Computed values

DFT (PBE) run on C49 TiSi2 (Cmcm) finished: heat of formation = -0.57 eV atom⁻¹ [measured: TiSi2 (Fddd): formation enthalpy = -42.9 kcal/mol (298 K)]
HSE06 hybrid DFT run on beta-Si3N4, (0001) slab, 4.4 Å thin film finished: calculated energy gap = 2.40 eV [measured: bulk Si3N4 (amorphous): band gap = 5.0 eV (stoichiometric)]